hydrolysis of the Si–O bond of Si(CH3)2F-OSiH3 (a low-k organosilicate cluster model) in aqueous solution, model with 3 extra explicit waters, reacting associatively in pure water / r²SCAN-D4/SMD//B3LYP-D4 (remark: this method missed its lab check) / Gibbs energy barrier at 25 °C (largest rise from the reactants or any minimum reached first) 87.0 kJ/mol / log10 of the Eyring rate per bond in s⁻¹ (25 °C, in pure water) -2.4
gaseous Ti(NHMe)(NMe2)3, name: tris(dimethylamido)(methylamido)titanium / ωB97M-V//ωB97X-D3(BJ) / Ti 3d share of the extra electron's orbital in the relaxed anion 92 % / root-mean-square radius of the extra electron's orbital in the relaxed anion 1.2 Å
zinc-blende CdTe (F-43m), Sn on Cd's site, charge 0, atom: Te with 3 Cd at 2.83 Å and 1 Sn at 3.06 Å, 3.1 Å from the defect / r²SCAN ΔSCF (remark: such values missed their lab check, which had only other elements) / core-level Te 3d binding-energy shift (relative to the perfect crystal) -0.26 eV / initial-state part of the Te 3d shift (relative to the perfect crystal) -0.12 eV / final-state (screening) part of the Te 3d shift (relative to the perfect crystal) -0.14 eV
IrF6* → IrF5* + F* on Ir(211) already carrying 7.3 × 10¹⁴ O adatoms/cm², 1.09 nm² of surface per periodic cell / r²SCAN+rVV10//rev-vdW-DF2 (remark: the same calculation in rev-vdW-DF2 missed its lab check on clean surfaces' barriers; the layer rearranges into a higher form than its reference, and a lower one may exist; it binds differently on the clean surface) / energy of the transition state less that on the clean surface, both relative to the gas 2.14 eV
a-InGaZnO4 terminated by OH at an areal density of 6.9 nm⁻², band of the O-H stretch of weakly hydrogen-bonded OH bonded to Ga (one mode per cell) at the reacting site before the step O-H* + O-AlMe2* → (O)2AlMe* + CH4 (earlier: AlMe3 monomer binds at O-H and loses Me as CH4), cell covering 1.2 square nanometres / r²SCAN+rVV10 (remark: one small patch, and a learned potential made the glass) / mean length of the stretching bonds 0.964 Å / hydrogen-bond length from H to C 2.48 Å
isolated Mn_ad on Rh(111) (biaxial tension, ε = 1.5%) / DFT-PBEsol (remark: not checked against measurements) / hopping diffusion barrier in the easiest direction 0.152 eV
amorphous indium gallium tin oxide (In:Ga:Sn = 4:1:1 in atomic ratio) with interstitial hydrogen / HISS (remark: a learned potential made the glass; not checked against measurements; some of its traps are shallow in r2SCAN, and may ionise in a larger cell) / standard deviation over samples of the transition level (+1/-1, between each charge's most stable site) 0.26 eV
gaseous PH2(NMe2), name: (dimethylamino)phosphine / binary-encounter-Bethe (BEB) theory on G0W0 levels//ωB97X-D3(BJ) (remark: this method missed its lab check) / peak total electron-impact ionization cross section 12.9 Å²
gas-phase ligand exchange Rh(EtCp)(cod) + Al(CH3)3 → Rh(CH3)(cod) + Al(EtCp)(CH3)2, cod: 1,5-cyclooctadiene / r²SCAN-D4//ωB97X-D3(BJ) (remark: not checked against measurements) / transition-state enthalpy at 298 K (relative to the separated reactants, singlet path, step 1 of 2) 65.0 kJ/mol
hydroxyl-covered α-Al2O3(1-102) bearing 4.1 bridging and 4.1 terminal OH per nm², surface Al atom (bonded to 6 O; 1.7 Å below the adsorbate-free surface's top heavy atom) beside reacted HBr (split into Br (on Al) and H (on O)), θ = 0.82 nm⁻² / r²SCAN+rVV10 (remark: other products may be lower) / shortest bond length Al-O 1.79 Å / longest bond length Al-O 1.99 Å
ZB indium phosphide, In_{P}, charge -1, spin 1/2, about Cs symmetry, nucleus: P with 4 In at 2.54 to 2.61 Å, 4.14 Å from the atom with the most spin, mean of 2 alike / hybrid DFT (HSE06) (remark: the isotropic part lacks core polarization) / principal ³¹P hyperfine value (smallest in size) 56.8 MHz / principal ³¹P hyperfine value (middle in size) 57.9 MHz / principal ³¹P hyperfine value (largest in size) 99.3 MHz
a-InGaO (In:Ga = 1:1), In atom (with a share of the trapped electrons; neighbours O at 2.15, 2.18, 2.20 and 2.47 Å; nearest metal Ga at 2.70 Å; 2.86 Å from the defect) at interstitial H (charge -1; as a hydroxyl; nearest metals Ga at 2.3 Å, Ga at 2.5 Å, In at 2.6 Å, Ga at 2.6 Å and In at 2.9 Å) / LAK ΔSCF on r²SCAN geometries (remark: not checked against measurements; a learned potential made the glass; metals trap two of the electrons, and in HSE06 such forms are almost never as stable as charge +1; includes a lasting rearrangement of the glass; without the cell's charged background, about 0.2 eV higher per unit of positive charge) / core-level In 3d binding-energy shift (relative to its element's mean in the defect-free film) -0.05 eV
niobium nitride (No. 187), Fe_{N} / optB86b-vdW on r²SCAN geometries / magnetic moment of Fe 0 μB
a-InZnO (In:Zn = 1:3), O atom (bonded to 1 In and 3 Zn; 2.56 Å from the defect) at an O vacancy holding one H (charge -1; as H on metal; the missing O was bonded to 1 In and 3 Zn; nearest metals In at 1.7 Å, Zn at 1.9 Å, Zn at 2.0 Å, Zn at 2.2 Å and Zn at 3.1 Å) / DFT (r2SCAN) (remark: such values missed their lab check; a learned potential made the glass; it may ionize in a larger cell; metals trap two of the electrons, and in HSE06 such forms are almost never as stable as charge +1) / quadrupole coupling C_Q of ¹⁷O -1.48 MHz / field-gradient asymmetry η 0.59
Mn substituting for Ni at the coincidence interface of NiAl(110) with Si-terminated 3C-SiC(111), 1 solute per 1.16 nm², 10:14 surface unit cell match, twist angle 10.9°, SiC strain 1.4% and -0.6% / RPBE (remark: the same calculation in r2SCAN missed its lab check; an idealized interface, with no sites tried inside the SiC; includes a transfer of charge that parted faces wouldn't have) / Rice-Wang change in the work of separation per solute atom (negative if embrittling) (solute on the SiC fracture surface) 0.72 eV
hydroxyl-terminated bixbyite In2O3(111) with 3.4 bridging OH groups per square nanometer, C atom (in C3H9Si; bonded to 3 H and Si; one of 3 alike) of reacted SiMe3Cl (split into C3H9Si (on O) and Cl (on In)), θ = 0.56 nm⁻² / r²SCAN on r²SCAN+rVV10 geometries (remark: other products may be lower) / Bader charge of C (ground state) -0.75 e / Bader charge of C (with the core hole, counting its charge) -1.39 e / adsorbate's gain of Bader electrons with the core hole (which overstates the charge transfer) 0.11 / range of the initial-state C 1s shifts over the like atoms (highest less lowest) 0.22 eV
missing O atom with H added, near the boundary of amorphous La2O3 on amorphous SiO2, a-La2O3 side of interface 1, d = 0.5 Å / hybrid DFT (HSE06) (remark: one site in one model; the passivant doesn't stay bonded at the defect; this method missed its lab check) / isotropic Si-29 hyperfine coupling of the atom with the most spin (charge state +2) -1183.4 MHz
aqueous conversion of [In(CH2N5)2(OH)(H2O)3] (octahedral, singlet, ligand bound by 2 ring N) to [In(CH2N5)(CH3N5)(OH)2(H2O)2] (octahedral, singlet, ligand bound by 2 ring N, protonated at ring N), balanced by liquid water; ligand, in any protonation state: 5-aminotetrazolate / ωB97M-V/SMD//B3LYP-D4 with 12 explicit outer waters and a learned potential's vibrations (remark: not checked against measurements; unsure by about 10 kJ/mol) / standard Gibbs energy change at 25 °C 10.0 kJ/mol
β-gallium oxide, Sn_{Ga}–V_{Ga} complex, charge 0, spin 1, on the Ga site with 4 O at a mean 1.84 Å and the Ga site with 4 O at a mean 1.84 Å, about C2h symmetry, nucleus: Ga with 4 O at 1.83 to 1.88 Å, 3.27 Å from the atom with the most spin, mean of 4 alike / PBEsol on HSE06 geometries (remark: the isotropic part lacks core polarization) / isotropic ⁶⁹Ga hyperfine coupling a -2.45 MHz / axial ⁶⁹Ga hyperfine coupling b (A∥ = a + 2b) 0.19 MHz
M-phase (P21/c) ZrO2 (001) film with 6 layers of metal ions and vacuum on both sides, 2×1 cell, bare faces, 2 gadolinium in place of zirconium and 1 oxygen vacancy per 54 Å² cell, dopants in the first cation layer from the surface / PBEsol on r²SCAN+rVV10 geometries (remark: not checked against measurements) / solution energy (taking up bixbyite Gd2O3 and giving off monoclinic ZrO2) -0.132 eV per Gd / change on doping in the vacuum-level step (face near the dopants minus far face) -1.15 eV
surface reaction Si3H8_ad → SiH3SiH2SiH2_ad + H_ad on Si-terminated MoSi2(112) (tetragonal phase) in the presence of 14.5 coadsorbed F per nm², 1.24 nm² of surface per periodic cell / harmonic transition-state theory on optB88-vdW//rev-vdW-DF2 (remark: the same calculation in rev-vdW-DF2 missed its lab check on clean surfaces' barriers; the surface itself rearranges; the layer rearranges into a lower form than its reference; the layer has a lower arrangement that the search missed; the barrier may be far too high, as the path may not begin at the reactant's lowest pose; counts from the reactant's rearranged layer; the top may be too high, as its layer is in a higher form than the reactant's; may include a further rebuilding of the surface) / log10 of the forward rate constant in s⁻¹ (200 °C) -6.6 / log10 of the forward rate constant in s⁻¹ (300 °C) -3.4 / log10 of the forward rate constant in s⁻¹ (400 °C) -1.1
the gas-phase ligand exchange GaF3 + SiCl(CH3)3 → GaClF2 + SiF(CH3)3 / CCSD(T)//ωB97X-D3(BJ) (remark: not checked against measurements; its basis overbinds saddles with such heavy atoms, so the barrier is probably too low) / activation enthalpy at 298 K (from separated reactants, singlet path) -29.4 kJ/mol
protonolysis reaction Ga(C2H5)3(g) + CH3CH2OH(g) → Ga(CH3CH2O)(C2H5)2(g) + C2H6(g) / ωB97X-D3(BJ) / Ga-C distance (reacting bond in the first reactant) 1.98 Å / Ga-C Mayer bond order (reacting bond in the first reactant) 1.01 / Hirshfeld charge on the Ga in the first reactant 0.50 e / H-O distance (reacting bond in the second reactant) 0.96 Å / H-O Mayer bond order (reacting bond in the second reactant) 0.98
decomposition of surface-bound SiH3Cl to surface-bound SiH3 and Cl on Si-terminated IrSi(011) (b < a < c) bearing an Si precoverage of 7.6 per nm², 1.57 nm² of surface per periodic cell / r²SCAN+rVV10//rev-vdW-DF2 (remark: not checked against measurements; the surface itself rearranges) / reaction energy (each species adsorbed separately) -1.17 eV
amorphous mixed oxide of indium, gallium and zinc in the atomic proportions 1:2:1, O atom (bonded to 1 In and 2 Ga; to 2 In and 2 Ga without the defect; 3.07 Å from the defect) at an O vacancy with one H 2.3 Å away (charge -1; as H on metal; the missing O was bonded to 1 In, 2 Ga and 1 Zn; the metals nearest to the vacant site are Ga at 1.6 Å, In at 1.7 Å, Ga at 2.5 Å, Zn at 2.6 Å and In at 3.7 Å) / DFT (r2SCAN) (remark: not checked against measurements; a learned potential made the glass; metals trap two of the electrons, and in HSE06 such forms are almost never as stable as charge +1; without the cell's charged background, about 0.2 eV higher per unit of positive charge; with the core hole its sign may differ) / initial-state O 1s binding-energy shift (relative to its element's mean in the defect-free film) -0.31 eV / initial-state O 1s binding-energy shift (relative to the same atom without the defect) -0.31 eV
an In vacancy near the interface of Al2O3 on In-terminated InP(001), 6.5 Å into the InP from interface 1, the upper cation-terminated (001) face of InP against Al2O3, at a site bonded to 4 P, Fermi level at the VBM of InP, against tetragonal In / HISS (remark: one site in one model; the defect moves or rebonds away from this site; not converged with the cell's size; a hybrid's energy for a metal is a doubtful reference; not checked against measurements) / formation energy (charge +1) 2.78 eV
bismuth diffusing through bulk copper / DFT-PBEsol (remark: the same calculation in r2SCAN missed its lab check) / energy of the substitutional Bi above the most stable state of Bi there 0.00 eV / energy of the pair of substitutional Bi and a vacancy on Cu sites above the most stable state of Bi there 0.65 eV
InMe3 adsorbed on fluorinated wurtzite ZnO(0001), with 5.6 bridging F per nm², coverage 0.92 per nm², intact / HSE06-D3//r²SCAN+rVV10 (remark: not checked against measurements; the slab has an unscreened polarization field; at best metastable, as a reacted form is lower in r2SCAN+rVV10; a bond of the surface opens) / adsorption energy (negative if bound) -1.42 eV
ligand-exchange reaction SiH3N(CH3)2(g) + In(CH3)3(g) → SiH2(CH3)(N(CH3)2)(g) + InH(CH3)2(g) / transition-state theory with Eckart tunneling on PW6B95-D3(BJ)//ωB97X-D3(BJ) (remark: not checked against measurements) / log10 of the rate constant in cm³ molecule⁻¹ s⁻¹ (100 °C, high-pressure limit) -28.0 / log10 of the rate constant in cm³ molecule⁻¹ s⁻¹ (200 °C, high-pressure limit) -25.6 / log10 of the rate constant in cm³ molecule⁻¹ s⁻¹ (300 °C, high-pressure limit) -23.9 / log10 of the rate constant in cm³ molecule⁻¹ s⁻¹ (400 °C, high-pressure limit) -22.8
clean In0.5Ga0.5As(110) surface, surface Ga atom (bonded to 3 As, and to Cl of the adsorbate; 0.4 Å below the adsorbate-free surface's top heavy atom) beside reacted Si2Cl6 (split into Cl5Si2 (on As) and Cl (on Ga)), θ = 0.69 nm⁻² / PBEsol ΔSCF on r²SCAN+rVV10 geometries (remark: its lab check passed, but had no case like this; the alloy is an ordered stand-in; other products may be lower) / core-level Ga 2p3/2 binding-energy shift (relative to the substrate's own line) 0.10 eV
Al(CH3CH(CH2)CH3)3 adsorbed on Al/Sc-terminated Al3Sc(111) precovered with 2.0 (MeCp) per nm², 2.03 nm² of surface per periodic cell / optB88-vdW//rev-vdW-DF2 (remark: the same calculation in rev-vdW-DF2 missed its lab check on clean surfaces) / adsorption energy (negative if bound) -1.65 eV
a single Ir adatom on Au(111) under 1.5% of biaxial compression / r²SCAN+rVV10 (remark: this method missed its lab check on metal adatoms; functionals disagree on its spin) / adsorption energy from the free atom (negative if bound) -3.547 eV